DFT-r2SCAN predicts that BaP10 [Cmc2_1, no. 36] has a largest longitudinal e of 0.26 C/m², a largest longitudinal d of 7.0 pC/N, a largest shear d of 12.0 pC/N, a size of hydrostatic d of 6.4 pC/N, a largest longitudinal g of 68.8 mV m/N and a largest thickness coupling k2 of 1.5 %.
DFT-r2SCAN predicts that ZrCr2O8 [Pmn2_1, no. 31] has a largest longitudinal e of 0.15 C/m², a largest longitudinal d of 4.5 pC/N, a largest shear d of 8.3 pC/N, a size of hydrostatic d of 0.5 pC/N, a largest longitudinal g of 35.9 mV m/N and a largest thickness coupling k2 of 0.7 %.
r2SCAN+rVV10 and r2SCAN gives SnZrSe4 [Imm2, no. 44] a largest longitudinal e of 0.56 C/m², a largest longitudinal d of 19.2 pC/N, a largest shear d of 17.8 pC/N, a size of hydrostatic d of 16.8 pC/N, a largest longitudinal g of 210 mV m/N and a largest thickness coupling k2 of 11.3 %.
r2SCAN+rVV10 and r2SCAN gives SrCaZnSb2 [Cmc21] a largest longitudinal e of 0.93 C/m², a largest longitudinal d of 21.9 pC/N, a largest shear d of 27.5 pC/N, a size of hydrostatic d of 7.0 pC/N, a largest longitudinal g of 106 mV m/N and a largest thickness coupling k2 of 7.8 %.
r2SCAN+rVV10 and r2SCAN gives cristobalite-like germanium(IV) selenide [I-42d, no. 122] a largest longitudinal e of 0.01 C/m², a largest longitudinal d of 1.3 pC/N, a largest shear d of 10.1 pC/N, a size of hydrostatic d of 0.0 pC/N, a largest longitudinal g of 14.9 mV m/N and a largest thickness coupling k2 of 0.0 %.
DFT-r2SCAN gives Ag2BaSiS4 [I222, no. 23] a largest longitudinal e of 0.04 C/m², a largest longitudinal d of 1.2 pC/N, a largest shear d of 9.6 pC/N, a size of hydrostatic d of 0.0 pC/N, a largest longitudinal g of 12.2 mV m/N and a largest thickness coupling k2 of 0.0 %.
r2SCAN+rVV10 and r2SCAN gives ordered InSb0.5P0.5 [I-42d, no. 122] a largest longitudinal e of 0.09 C/m², a largest longitudinal d of 1.2 pC/N, a largest shear d of 2.6 pC/N, a size of hydrostatic d of 0.0 pC/N, a largest longitudinal g of 8.8 mV m/N and a largest thickness coupling k2 of 0.1 %.
r2SCAN+rVV10 and r2SCAN gives In5CuSe4S4 [P-42m, no. 111] a largest longitudinal e of 0.37 C/m², a largest longitudinal d of 6.9 pC/N, a largest shear d of 14.1 pC/N, a size of hydrostatic d of 0.0 pC/N, a largest longitudinal g of 64.7 mV m/N and a largest thickness coupling k2 of 1.7 %.
r2SCAN+U and HSE06 gives ScV2O6 [Cm] a largest longitudinal e of 2.18 C/m², a size of hydrostatic d of 4.7 pC/N and a largest thickness coupling k2 of 3.8 %.
DFT-r2SCAN predicts that Ca5Zr3F22 [P21212] has a largest longitudinal e of 0.04 C/m², a largest longitudinal d of 0.7 pC/N, a largest shear d of 3.6 pC/N, a size of hydrostatic d of 0.0 pC/N, a largest longitudinal g of 6.7 mV m/N and a largest thickness coupling k2 of 0.0 %.
DFT-r2SCAN gives tetragonal inverse spinel zinc orthogermanate a largest longitudinal e of 0.00 C/m², a largest longitudinal d of 0.0 pC/N, a largest shear d of 0.1 pC/N, a size of hydrostatic d of 0.0 pC/N, a largest longitudinal g of 0.0 mV m/N and a largest thickness coupling k2 of 0.0 %.
DFT-r2SCAN gives wurtzite Ge0.5Si0.5 [P6_3mc, no. 186] a largest longitudinal e of 0.02 C/m², a largest longitudinal d of 0.1 pC/N, a largest shear d of 0.2 pC/N, a size of hydrostatic d of 0.0 pC/N, a largest longitudinal g of 1.2 mV m/N and a largest thickness coupling k2 of 0.0 %.
r2SCAN+U and HSE06 gives CrNbO4 (chromium orthoniobate) [I4_1md, no. 109] a largest longitudinal e of 1.18 C/m², a largest longitudinal d of 5.0 pC/N, a largest shear d of 12.8 pC/N, a size of hydrostatic d of 0.1 pC/N, a largest longitudinal g of 13.2 mV m/N and a largest thickness coupling k2 of 1.0 %.
r2SCAN+rVV10 and r2SCAN predicts that CdBr2 [P63mc] has a largest longitudinal e of 0.02 C/m², a largest longitudinal d of 1.3 pC/N, a largest shear d of 3.4 pC/N, a size of hydrostatic d of 0.1 pC/N, a largest longitudinal g of 20.9 mV m/N and a largest thickness coupling k2 of 0.0 %.
r2SCAN+rVV10 and r2SCAN predicts that ordered Cd0.875Zn0.125Te [F-43m, no. 216] has a largest longitudinal e of 0.09 C/m², a largest longitudinal d of 2.1 pC/N, a largest shear d of 3.6 pC/N, a size of hydrostatic d of 0.0 pC/N, a largest longitudinal g of 22.6 mV m/N and a largest thickness coupling k2 of 0.1 %.
r2SCAN+rVV10 and r2SCAN predicts that MoTe2 (molybdenum(IV) telluride) [P-6m2, no. 187] has a largest longitudinal e of 0.30 C/m², a largest longitudinal d of 3.3 pC/N, a largest shear d of 6.6 pC/N, a size of hydrostatic d of 0.0 pC/N, a largest longitudinal g of 18.2 mV m/N and a largest thickness coupling k2 of 0.4 %.